Computed values

Crystal	Case	Theory	Remark	Result
SiO2 on Si0.75Ge0.25(001) strained to Si	Si dangling bond (backed by two Si and one Ge, a model of the Pb1 centre) near the interface, 1.0 Å into the Si0.75Ge0.25 from interface 1, total charge 0, reaction: Si-H + HCl → Si-Cl + H2	HSE06	one path at one site in one model; not checked against measurements	initial state (IS) energy with the noninteracting neutral passivated defect and HCl gas molecule as the reference 0.87 eV; energy of the transition state with respect to a lone neutral passivated site and a free HCl molecule 2.05 eV; energy of the final state with respect to the neutral passivated site alone and a free HCl molecule 1.13 eV; ΔE of reaction, isolated reactants to isolated products 0.29 eV
an As dangling bond (backed by one As, one Ga and one In) near the interface of Al2O3 on As-terminated In0.5Ga0.5As(001)	1.3 Å into the In0.5Ga0.5As from interface 1, the upper As-terminated (001) face of In0.5Ga0.5As against Al2O3, total charge 0, reaction: among the atoms of As-H + HCl, a step that breaks As-H and As-H and forms H-H	r2SCAN	one path at one site in one model; not checked against measurements	initial state (IS) energy with the noninteracting neutral passivated defect and HCl gas molecule as the reference -0.85 eV; energy of the final state with respect to the neutral passivated site alone and a free HCl molecule -0.07 eV